Calculated properties

With PBEsol on HSE06 geometries, we obtain for a Ca-on-Zr substitution (CaZr) in monoclinic zirconium(IV) oxide (space group P2₁/c, monoclinic) (charge -1, spin 1/2, about C1 symmetry, nucleus: Zr with 7 O at 2.04 to 2.24 Å, 2.12 Å from the atom with the most spin) (remark: this charge is never the stable one) a quadrupole interaction constant eQV_zz/h for zirconium-91 of -11.8 MHz and an atomic spin population (Voronoi partitioning) of -0.014 electrons.